First-principles data

Ba₂P₇I (P2₁/m, #11), V_Ba× (next to 1 I and 10 P), periodic cell with 40 atoms by TM (remark: doubtful: the moment doesn't fit the electron count, so bands are partly filled on this k-mesh) → total spin magnetic moment of the cell 1 μB, maximum site-projected spin moment 0.086 μB
FeB₄O₇ (Cmcm, #63), Al_B (site 2 of 2), sublattice concentration 1/16 by r2SCAN+rVV10 → total spin magnetic moment of the cell 16 μB, maximum site-projected spin moment 3.534 μB
orthorhombic KCN (Pmmn, #59), S_N, sublattice concentration 1/8 by v2-sregTM → total spin magnetic moment of the cell 1.005 μB, maximum site-projected spin moment 0.339 μB
rock-salt YN (Fm-3m), Ru substituting for Y, 25% Ru by BEEF-vdW → total spin magnetic moment of the cell 1 μB, maximum site-projected spin moment 0.699 μB
CaPS₃, Ge_P in a sheet, sublattice concentration 1/6 by DFT (r2SCAN) → total spin magnetic moment of the cell 1 μB
ZrTl₄S₄ (C2/m, #12), Zn_Tl (4-fold site), sublattice concentration 1/12 by rVV10 (remark: doubtful: the k-mesh, or the interpolation on it, may be too coarse) → total spin magnetic moment of the cell 0.414 μB, maximum site-projected spin moment 0.081 μB
Zn₃Rb₆PTe₅ (P1, #1), intermediate defect pair by r2SCAN+D3(BJ) → total spin magnetic moment of the cell 2 μB, maximum site-projected spin moment 0.469 μB
Ca₂Ba₂As₂O (I4/mmm, #139), Ge_As, sublattice concentration 1/10 by DFT (PBEsol) (remark: doubtful: the moment doesn't fit the electron count, so bands are partly filled on this k-mesh) → total spin magnetic moment of the cell 0.556 μB, maximum site-projected spin moment 0.217 μB